1. S₂SnSr(1 1 0) surface in P2₁/m, 8.8 Å thick layer: vdW-DF2 IP 4.08 eV